Computed values

PdK2F3Cl in Amm2; WC; Debye temperature derived from elastic moduli 231.4 K
RuMoSi in P-6m2, in the unit cell of MoRuGe; DFT (r2SCAN); Debye temperature derived from elastic moduli 415.2 K
MgCaSrH6 in P3m1; DFT (r2SCAN); Debye temperature derived from elastic moduli 570.6 K
InCoCa in Pnma; DFT-PBEsol; Debye temperature derived from elastic moduli 264.1 K
Nb3C4 in Immm, on the lattice of Nb3B4; DFT-PBEsol; Debye temperature derived from elastic moduli 603.8 K
SrEu4Ag5 in P4/mmm, on the lattice of SrCa4Ag5; DFT-PBEsol; Debye temperature derived from elastic moduli 178.7 K
Zn2CaCs2S4 in C2/m, in the unit cell of Cs2CaCd2S4; DFT-PBEsol; Debye temperature derived from elastic moduli 203.5 K
RuPbO3 in P2_1/m; DFT-PBEsol; Debye temperature derived from elastic moduli 289.4 K